DFT results

Cs2Li2As [R-3m]
functional: rev-vdW-DF2
theoretical band gap of a free layer: 0.00 eV